First-principles data

According to r²SCAN, tetragonal Zn7RhLa2 (P-4m2) has a volume-normalised absorption cross-section of a small spherical particle in water over 400–700 nm of 22 μm²/μm³ and a volume-normalised absorption cross-section of a small spherical particle in water over 700–1350 nm of 4.2 μm²/μm³.
According to r²SCAN, Sc5PS4 (Immm) has a volume-normalised absorption cross-section of a small spherical particle in water over 400–700 nm of 34 μm²/μm³ and a volume-normalised absorption cross-section of a small spherical particle in water over 700–1350 nm of 11 μm²/μm³.
According to r²SCAN, trigonal Ga6IrSr2 (P-3m1) has a volume-normalised absorption cross-section of a small spherical particle in water over 400–700 nm of 18 μm²/μm³ and a volume-normalised absorption cross-section of a small spherical particle in water over 700–1350 nm of 3.4 μm²/μm³.
At the r²SCAN level, tetragonal Al5CoLa (P4/mmm) shows a volume-normalised absorption cross-section of a small spherical particle in water over 400–700 nm of 11 μm²/μm³ and a volume-normalised absorption cross-section of a small spherical particle in water over 700–1350 nm of 6.0 μm²/μm³.